Calculated properties

1. (10-11) HfCo$_{6}$Ge$_{6}$ surface in P6/mmm, outermost layer a half-occupied layer of Hf, subsurface Ge: r²SCAN work function Φ 4.33 eV
2. aluminum nitride, Ca$_\text{Al}$-H$_\text{i}$ complex: r²SCAN trap level E$_{t}$ − E$_{v}$ (0/+) 0.04 eV, trap level E$_{t}$ − E$_{v}$ (2-/0) 3.55 eV
3. (10-11) La$_{3}$AgSiS$_{7}$ surface in P6$_{3}$, outermost layer S (out of LaS), subsurface a half-occupied layer of S, La and SiS, from the bulk band edges: r²SCAN electron affinity (EA) 4.23 eV
4. AuOF in R-3, point defect V$_\text{F}$, in equilibrium with the phases into which the crystal would decompose: r²SCAN with HSE06 band edges formation energy for E$_{F}$ in the middle of the band gap 1.05 eV